At the r2SCAN meta-GGA level, Li1 Sc4 Se5 in I4/m shows a H adsorption energy (r2SCAN) of -0.035 eV, an energy of adsorption of CO (r²SCAN meta-GGA) of -0.81 eV and an E_ads(H) − E_ads(CO) (r²SCAN) of 0.77 eV. According to r2SCAN meta-GGA, the (112) surface of Sc2Au in Pnma has an E_surf of 1.5 J m⁻². According to a hydrogen-like model (on r2SCAN's band mass), a C_In center in In2 Sb4 Sn1 Zn1 in I-42m (remark: a hydrogen-like estimate) has a HSE06 donor ionization energy of 0.00 eV and a HSE06-calculated depth ΔE of the deepest defect level from the closer of Ec and Ev of 0.00 eV. According to r2SCAN meta-GGA, the (010) surface of Y2HfN3 in Immm (remark: on (010), next to N and Y) has a r2SCAN E_act for H2_ads dissociation of 0.37 eV, an activation barrier Ea for dissociative adsorption of H2(g) calculated with the r2SCAN functional of 0.261 eV, a DFT-r2SCAN energy of side-by-side H2 dissociation products of -0.10 eV and a DFT-r2SCAN transition-state energy for bond cleavage in H2 of 0.26 eV. At the r2SCAN+rVV10 level, Cl7 Cs3 Mg2 in I4/mmm shows a degree of elongation of the equilibrium particle shape of 1, a flatness of the Wulff polyhedron of 2.03, a surface area fraction of the dominant form on the equilibrium crystal shape of 52 %, an average surface energy of the equilibrium crystal shape of 0.23 J m⁻², a formation energy of a 5 nm nanoparticle of -2.277 eV/atom and a Wadell sphericity of the Wulff polyhedron of 0.81. According to r2SCAN meta-GGA, Pt2 Se1 in Pnma has an atomic volume of 18 A^3/atom. According to r2SCAN meta-GGA, HfRuB2 in Pnma has a magnetic moment of 0.0 μB/atom. At the r2SCAN+rVV10 level, Ba1 In4 in I4/mmm shows a magnetic moment of 0.0 μB/atom. According to r2SCAN+rVV10, Ag2 Ba1 Sb2 in P4/nmm has a bulk modulus B of 60 GPa. At the r2SCAN meta-GGA level, La4ScN4 in I4/m (remark: the magnetic order is undecided) shows a largest local moment of 0.02 Bohr magnetons, a magnetization of 0.04 T and a Fermi-level spin polarization magnitude of 23 %. At the r2SCAN meta-GGA level, Ag2 Cu2 O3 in I41/amd shows a largest local moment of 0.58 Bohr magnetons, a magnetization of 0.00 T and a FM stabilisation energy against the most favourable competing order of -44 meV per magnetic atom. According to r2SCAN meta-GGA, chalcopyrite MgSiN2 in I-42d has a self-trapped hole (STH) level above Ev of 0.97 eV and a self-trapped hole (STH) binding energy of 0.27 eV. According to r2SCAN+rVV10, the (011) surface of Hg7In32TcSe24 in P1 has an E_surf of 0.4 J m⁻². According to HSE06, as a correction to r2SCAN+rVV10, perovskite LaYO3(100) has a HSE06 ionization potential of the most stable surface of 6.43 eV and an EA (HSE06) of 0.11 eV. At the r2SCAN meta-GGA level, Ca1 Cd1 F8 Na1 Y1 in I-4m2 shows a bulk modulus B of 87 GPa. According to r2SCAN meta-GGA, Mn3Fe3Ga2 in P-4m2 has an atomic volume of 13 A^3/atom. According to r2SCAN+rVV10, the (21-31) surface of MnAs2O6 in P-31m has an E_surf of 1.4 J m⁻². According to r2SCAN+rVV10, Ba1 N2 Th1 in P63/mmc has a magnetic moment of 0.0 μB/atom. According to r2SCAN meta-GGA, Ca7 Ir16 Nb1 O48(111) in C2/m has an E_surf of 1.0 J m⁻². At the r2SCAN meta-GGA level, La2 O9 Ti3 in Pmmm shows a magnetic moment of 0.0 μB/atom. According to RPBE, B2 Fe1 Ir5 Mg2(110) in P4/mbm has an Ead of H using RPBE of -0.76 eV, an Ead of O using RPBE of -0.42 eV and a RPBE adsorption energy difference E_ads(H) − E_ads(O) of -0.33 eV. At the r2SCAN meta-GGA level, Ge1 S3 Si1 in P21/c shows a ΔHf of -0.5 eV/atom. According to r2SCAN+rVV10, I3 Li1 Pb1 in R-3 has a bulk modulus B of 20 GPa. At the r2SCAN+D4 level, S6 Sb2 Te1(40-1) in C2/m shows an E_surf of 0.3 J m⁻². At the r2SCAN+rVV10 level, Nb2C in Pnma shows a shear elastic modulus of 129 GPa and a Young's modulus (Y) of 328 GPa. According to r2SCAN meta-GGA, Ga5 La2 Zn3(101) in Ibam has an E_surf of 1.0 J m⁻². According to RPBE, Cu7 Li1 Ni4 in P4mm (face: (1 1 3)) (remark: on (113)) has a zero-charge potential calculated with the RPBE functional of -0.57 V and an electrochemical double layer capacitance per unit area at the RPBE level of 17.1 μF/cm². At the RPBE level, B2 Nb1 Ti1(001) in Amm2 shows an Ead of O using RPBE of -1.736 eV. At the r2SCAN meta-GGA level, Ca2 Fe1 O6 Re1 in P21/c shows a degree of elongation of the equilibrium particle shape of 1.07, a flatness of the Wulff polyhedron of 1.06, an average surface energy of the equilibrium crystal shape of 1.134 J m⁻², a formation energy of a 5 nm nanoparticle of -2.320 eV/atom and a Wadell sphericity of the Wulff polyhedron of 0.94. According to r2SCAN meta-GGA, ordered Zr0.75Ti0.25SnO3 in Pm has a ΔHf of -2.6 eV/atom. According to r2SCAN meta-GGA, Ag2 S3 Se1 Si1 Zn1 in Cm has a ΔHf of -0.5 eV/atom. According to r2SCAN+rVV10, Ac3In11 in Immm has a magnetic moment of 0.0 μB/atom.